First-principles data

Mg4HgV3P16O48 (space group P-1); r²SCAN+U; mass density 3.21 g/cc
gallium tungsten molybdenum telluride Ga2W3Mo3Te6 (space group P-6); r²SCAN+rVV10; mass density 8.54 g/cc; energy above the lowest-energy combination of other phases 155 meV/atom; atomization energy per atom 4.70 eV atom⁻¹
Ti19GeS36 (space group P-3m1); DFT-r2SCAN; mass density 3.19 g/cc; energy above the lowest-energy combination of other phases 8 meV/atom; atomization energy per atom 5.05 eV atom⁻¹; total density of states (TDOS) at E_F 0.45 per eV per atom
MnHfO4(AsO4) (space group P21/m); r²SCAN+rVV10; mass density 4.02 g/cc; energy above the lowest-energy combination of other phases 163 meV/atom; atomization energy per atom 5.18 eV atom⁻¹